Simulation summary

Task: estimate the DFT-PBEsol result for the (100) surface plane of ordered Sn₀.₅Ge₀.₅ [Pmma] (10.8-Å-thick slab passivated with hydrogen).
Answer: distance between the slab's top and bottom atomic planes, not counting H 8.703 angstrom and d_min (non-H atoms only) 2.456 angstrom

Task: estimate the DFT-PBE result for the (001) surface plane of C49 TiSi₂ (t_film = 8.9 Å).
Answer: vacuum work function 4.48 eV
In the lab, TiSi2 (Fddd) shows a work function of 4.1 eV.

Task: estimate the PBE+D3(BJ) result for TeS2 [C2].
Answer: average nearest-neighbor distance around Te (CN = 2) 2.523 angstrom

Q: What does DFT-PBEsol give for the (110) surface plane of FePtNi₂ [Pmmm] (t_film = 6.3 Å)?
A: The surface energy σ is 2.07 J m⁻².

Task: estimate the DFT-PBEsol result for ordered Zn₀.₅Hg₀.₅Te [P4̄m2].
Answer: mean atomic volume 30.9 Å³ per atom

Q: What does DFT (LDA) give for a 2D sheet of ordered Hf₀.₇₅Ti₀.₂₅S₂ [P2/m] (layer count 2)?
A: The electron affinity (EA) is 5.77 eV.

Task: estimate the DFT-PBEsol result for the (001) surface plane of CoPt [P2/m] (t_film = 19.4 Å).
Answer: surface energy σ 2.09 J m⁻²

Q: What does PET-OMat-S (machine-learned potential) give for Cd₂AlCr₃S₈ [R3̄m]?
A: The Hill shear modulus is 26.95 GPa, the E_VRH is 72.69 GPa, the highest Gamma-point phonon wavenumber of the calculated cell is 385.1 1/cm, the ΔH_mix relative to CdCr₂S₄ (Fd3̄m) and CdAl₂S₄ (Fd3̄m) is -0.501 meV atom⁻¹, the Poisson's ratio (Voigt–Reuss–Hill average) is 0.349 and the longitudinal sound velocity v_l (polycrystalline) is 5.381 km s⁻¹.

Task: estimate the DFT-PBE result for Zr₅C₂N₃ [R3̄m].
Answer: electronic DOS in a window of about ±0.4 eV centered on the Fermi energy 0.273 states/eV per atom

Q: What does DFT-PBEsol give for the (101̄0) surface plane of wurtzite GaN (t_film = 11.0 Å)?
A: The average nearest-neighbor distance ⟨d_NN⟩ is 1.892 angstrom, the slab thickness between the outermost nuclei is 9.147 angstrom and the shortest interatomic distance is 1.812 angstrom.

Q: What does WC give for the (10-10) surface of HgTe [P3221] (5.5 Å film)?
A: The electron affinity (EA) is 3.56 eV.
Measurements on HgTe (F-43m) find an electron affinity of 5.5 eV.

Q: What does DFT-PBEsol give for Sn substituting for Si in CoSi2 [I4/mmm] (under -1.2% of biaxial strain in the (001) plane, 1 in 16)?
A: The electronic DOS in a window of about ±0.4 eV centered on the Fermi energy is 0.367 states/eV per atom.

Q: What does DFT-PBE give for MgGe₂O₅ [Pc]?
A: The cell length a is 6.142 angstrom, the lattice parameter b is 8.304 angstrom, the lattice parameter c is 9.984 angstrom and the interaxial angle β in the conventional cell is 127.3 deg.

Q: What does DFT-r2SCAN give for the (100) surface of Sr2HfZrO6 [I4/m] (8.6 Å film)?
A: The electron affinity (EA) is 1.91 eV.

Task: estimate the DFT-PBEsol result for Sb at the Ge position in ordered Si₀.₅Ge₀.₅ [Imm2] (1 in every 16 substituted).
Answer: calculated HOMO-LUMO energy gap ΔE_HL 0.000 eV

Task: estimate the DFT-r2SCAN result for vanadium at the W position (next to 2 Ge and 8 Si) in W₂MoGe₂Si₄ [Fmm2] (1 in every 6 substituted).
Answer: electronic DOS in a window of about ±0.4 eV centered on the Fermi energy 0.209 states/eV per atom

Q: What does DFT-r2SCAN give for NbP [P6̄m2]?
A: The mean atomic volume is 16.0 Å³ per atom.

Task: estimate the DFT-PBEsol result for the (001) surface of AlTaO4 [C2/m] (18.4 Å film).
Answer: surface energy σ 0.89 J m⁻²

Task: estimate the DFT-PBEsol result for LaSiGeTaO8 [I-4m2].
Answer: elastic stiffness coefficient c33 397.6 GPa, elastic stiffness coefficient c44 65.57 GPa, highest Gamma-point phonon wavenumber of the calculated cell 1010 1/cm, ΔH_mix relative to LaSi₂TaO₈ (I4̄m2) and LaGe₂TaO₈ (I4̄m2) -7.685 meV atom⁻¹, Poisson's ratio (Voigt–Reuss–Hill average) 0.330 and longitudinal sound velocity v_l (polycrystalline) 6.833 km s⁻¹

Q: What does HSE06@PBE give for the (110) surface plane of zincblende InP (t_film = 16.6 Å)?
A: The calculated E_g (direct) is 1.655 eV.
In the lab, bulk InP (F-43m) shows a band gap of 1.35 eV (300 K).

Q: What does DFT-r2SCAN give for W at the Nb position (3-fold site) in Nb₃C₂I [P3̄m1] (16.7% W-doped)?
A: The electronic DOS in a window of about ±0.4 eV centered on the Fermi energy is 0.484 states/eV per atom.

Q: What does PBE+D3(BJ) give for In at the Sn position in 4H-SnSe₂ [P6₃mc] (-3% biaxial strain in the (0001) plane, 1/8 doping)?
A: The cell length a is 3.724 angstrom, the lattice parameter c is 12.32 angstrom, the average bond length at the dopant site (6 nearest neighbors) is 2.731 angstrom and the relative change in volume per atom is -0.098 %.

Task: estimate the DFT-PBE result for the (112̄0) surface plane of ordered In₀.₅Ga₀.₂₅Al₀.₂₅Sb [R3m] (t_film = 4.6 Å).
Answer: calculated E_g (direct) 1.330 eV

Q: What does PBE+D3(BJ) give for As substituting for Se in TaWS3Se [P3m1] (1 in 4)?
A: The substitution energy is 1.62 eV.